Q: What does HSE06 give for a neutral Hf vacancy in cubic HfZrV4 (F-43m, no. 216) (24-atom cell)?
A: The density of electronic states g(E) within roughly 0.4 eV on either side of the Fermi level is 0.930 states/eV per atom.

Task: estimate the PBEsol result for trigonal MgYNi2Ga2 (P-3m1, no. 164) (remark: without LO-TO splitting).
Answer: highest-frequency Γ mode without LO–TO splitting 291 cm-1

Q: What does r²SCAN give for a neutral Co vacancy in tetragonal Ti2Co (I4/mcm, no. 140) (24-atom cell, Co-rich)?
A: The ΔEf is 2.19 eV.

Q: What does PBEsol give for hexagonal ScAg3Zn2 (P63/mmc, no. 194)?
A: The density of electronic states g(E) within roughly 0.4 eV on either side of the Fermi level is 0.500 states/eV per atom.

Task: estimate the PET-MAD-S 1.6 (machine-learned potential) result for a Ta dopant on a Nb site in cubic Ba4CaNb3O12 (Im-3m, no. 229) (1 in 6).
Answer: substitutional energy -0.60 eV

Task: estimate the rVV10 result for a two-dimensional (2D) nanosheet of rhombohedral HfZrSnS6 (R3, no. 146) (1 layer).
Answer: ionisation energy 6.76 eV

Task: estimate the HSE06 result for the orthorhombic NaBi3O4Br2 (110) surface (Amm2, no. 38) (7.8 Å film).
Answer: ionisation energy 6.01 eV

Q: What does HSE06 give for a neutral O vacancy (site 2 of 3) in α-Sr2CuB2O6 (44-atom cell) (remark: doubtful)?
A: The theoretical widest DOS gap near the Fermi level EF is 1.596 eV.

Q: What does rVV10 give for a Bi dopant on a Sb site in tetragonal Y2SbTe (P4/mmm, no. 123) (1 in 8) (remark: doubtful)?
A: The density of electronic states g(E) within roughly 0.4 eV on either side of the Fermi level is 0.386 states/eV per atom.

Task: estimate the PBEsol+DMFT result for a two-dimensional (2D) nanosheet of VSe2.
Answer: largest screened d-shell local moment in the paramagnetic phase 0.583 μ_B and largest unscreened (instantaneous) d-shell local moment 1.856 μ_B

Task: estimate the HSE12 result for the trigonal BeCdZnTe3 (11-20) surface (P3m1, no. 156) (4.3 Å film).
Answer: EA 2.70 eV

Q: What does PBEsol0 give for a neutral Se vacancy (next to 1 Cd and 3 Zn) in tetragonal CdHgZn6Se8 (P-42m, no. 111) (32-atom cell)?
A: The theoretical widest DOS gap near the Fermi level EF is 2.381 eV and the theoretical E_gap (HOMO-LUMO) is 2.381 eV.

Q: What does HISS give for the monoclinic Pb3SSeTe (110) surface (C2/m, no. 12) (12.4 Å film) (remark: doubtful: it includes the strain energy of another functional's geometry)?
A: The surface energy per unit area is 0.21 J m-2.

Q: What does rev-vdW-DF2 give for the hexagonal Ti3Nb3GeSi2 (10-10) surface (P-62m, no. 189) (11.8 Å film)?
A: The density of electronic states g(E) within roughly 0.2 eV on either side of the Fermi level is 0.878 states/eV per atom.

Task: estimate the HSE06 result for a Se dopant on a Bi site (site 2 of 2) in rhombohedral BaBiO3 (1 in 6) (remark: doubtful: it includes the strain energy of another functional's geometry).
Answer: substitutional energy 1.07 eV

Q: What does r2SCAN+D3(BJ) give for a Bi dopant on a Se site in wurtzite ZnSe (P63mc, no. 186) (1 in 18)?
A: The net spin magnetisation per cell is 1 μ_B and the maximum atom-resolved spin moment is 0.215 μ_B.